CsClF2 (Pnnm, #58) was studied in r2SCAN with spin–orbit coupling, where its valence spin splitting equals 0.00 meV, its valence spin splitting coefficient α equals 0.00 eV Å, its conduction spin splitting equals 0.00 meV and its conduction spin splitting coefficient α equals 0.00 eV Å.
BaCaHgP2 (Cmc21) was studied in r2SCAN with spin–orbit coupling, where its valence spin splitting equals 0.00 meV, its valence spin splitting coefficient α equals 0.27 eV Å and its conduction spin splitting equals 0.00 meV.
Within r2SCAN with spin–orbit coupling, sodium calcium zirconium oxide (Na2CaZrO4) (P2/m, #10) is found to have a valence spin splitting of 0.00 meV, a valence spin splitting coefficient α of 0.00 eV Å, a conduction spin splitting of 0.00 meV and a conduction spin splitting coefficient α of 0.00 eV Å.
Within r2SCAN with spin–orbit coupling, gamma-gallium monoselenide is found to have a valence spin splitting of 0.00 meV and a conduction spin splitting of 0.00 meV.
Within r2SCAN with spin–orbit coupling, rubidium thallium tungsten sulfide (Rb3TlW2S8) (P-3m1, #164) is found to have a valence spin splitting of 0.00 meV, a valence spin splitting coefficient α of 0.00 eV Å, a conduction spin splitting of 0.00 meV and a conduction spin splitting coefficient α of 0.00 eV Å.
K3LaBi2S6 (C2/m) was studied in r2SCAN with spin–orbit coupling, where its valence spin splitting equals 0.00 meV, its valence spin splitting coefficient α equals 0.00 eV Å, its conduction spin splitting equals 0.00 meV and its conduction spin splitting coefficient α equals 0.00 eV Å.
C6H6Au2N4Sn (C2/c, #15) was studied in r2SCAN with spin–orbit coupling, where its valence spin splitting equals 0.00 meV, its valence spin splitting coefficient α equals 0.00 eV Å, its conduction spin splitting equals 0.00 meV and its conduction spin splitting coefficient α equals 0.00 eV Å.
Within r2SCAN with spin–orbit coupling, Li2Ge3Br8 (C2/m) is found to have a valence spin splitting of 0.00 meV, a valence spin splitting coefficient α of 0.00 eV Å, a conduction spin splitting of 0.00 meV and a conduction spin splitting coefficient α of 0.00 eV Å.
Within r2SCAN with spin–orbit coupling, RbZnScSe3 (Cmcm) is found to have a valence spin splitting of 0.00 meV, a valence spin splitting coefficient α of 0.00 eV Å, a conduction spin splitting of 0.00 meV and a conduction spin splitting coefficient α of 0.00 eV Å.
Within r2SCAN with spin–orbit coupling, potassium scandium indium oxide (K3ScIn2O6) (C2/m, #12) is found to have a valence spin splitting of 0.00 meV, a valence spin splitting coefficient α of 0.00 eV Å, a conduction spin splitting of 0.00 meV and a conduction spin splitting coefficient α of 0.00 eV Å.
cesium indium tin bromide (CsInSnBr6) (P312, #149) was studied in r2SCAN with spin–orbit coupling, where its valence spin splitting equals 64 meV and its conduction spin splitting equals 0.00 meV.
Within r2SCAN with spin–orbit coupling, ordered Na0.5Li0.5Al2SiO6H (C2, #5) is found to have a valence spin splitting of 1 meV and a conduction spin splitting of 0.00 meV.
C12H14N6Ni (P-1, #2) was studied in r2SCAN with spin–orbit coupling, where its valence spin splitting equals 0.00 meV, its valence spin splitting coefficient α equals 0.00 eV Å, its conduction spin splitting equals 0.00 meV and its conduction spin splitting coefficient α equals 0.00 eV Å.
Within r2SCAN with spin–orbit coupling, potassium silver indium fluoride (KAg2InF6) (P21/c, #14) is found to have a valence spin splitting of 0.00 meV, a valence spin splitting coefficient α of 0.00 eV Å, a conduction spin splitting of 0.00 meV and a conduction spin splitting coefficient α of 0.00 eV Å.
C17H14BrFO2S (P-1) was studied in r2SCAN with spin–orbit coupling, where its valence spin splitting equals 0.00 meV, its valence spin splitting coefficient α equals 0.00 eV Å, its conduction spin splitting equals 0.00 meV and its conduction spin splitting coefficient α equals 0.00 eV Å.
SrSnSiS4 (P21/m, #11) was studied in r2SCAN with spin–orbit coupling, where its valence spin splitting equals 0.00 meV, its valence spin splitting coefficient α equals 0.00 eV Å, its conduction spin splitting equals 0.00 meV and its conduction spin splitting coefficient α equals 0.00 eV Å.
bismuth magnesium oxide (Bi2MgO5) (Pbca, #61) was studied in r2SCAN with spin–orbit coupling, where its valence spin splitting equals 0.00 meV, its valence spin splitting coefficient α equals 0.00 eV Å, its conduction spin splitting equals 0.00 meV and its conduction spin splitting coefficient α equals 0.00 eV Å.
C8H10N2O3 (Cc, #9) was studied in r2SCAN with spin–orbit coupling, where its valence spin splitting equals 0.00 meV and its conduction spin splitting equals 0.00 meV.
TlSCN (Pbcm) was studied in r2SCAN with spin–orbit coupling, where its valence spin splitting equals 0.00 meV, its valence spin splitting coefficient α equals 0.00 eV Å, its conduction spin splitting equals 0.00 meV and its conduction spin splitting coefficient α equals 0.00 eV Å.
Within r2SCAN with spin–orbit coupling, lithium lead rhodium fluoride (LiPbRhF6) (P-31c, #163) is found to have a valence spin splitting of 0.00 meV, a valence spin splitting coefficient α of 0.00 eV Å, a conduction spin splitting of 0.00 meV and a conduction spin splitting coefficient α of 0.00 eV Å.
bismuth magnesium titanate (R3, #146) was studied in r2SCAN with spin–orbit coupling, where its valence spin splitting equals 19 meV, its conduction spin splitting equals 34 meV and its conduction spin splitting coefficient α equals 0.28 eV Å.
magnesium indium aluminum fluoride (MgInAlF6) (P312, #149) was studied in r2SCAN with spin–orbit coupling, where its valence spin splitting equals 1 meV and its conduction spin splitting equals 0.00 meV.
Within r2SCAN with spin–orbit coupling, HgGeI2 (R3m, #160) is found to have a valence spin splitting of 0.00 meV and a conduction spin splitting of 0.00 meV.
Rb3HBrCl (P21/m) was studied in r2SCAN with spin–orbit coupling, where its valence spin splitting equals 0.00 meV, its valence spin splitting coefficient α equals 0.00 eV Å, its conduction spin splitting equals 0.00 meV and its conduction spin splitting coefficient α equals 0.00 eV Å.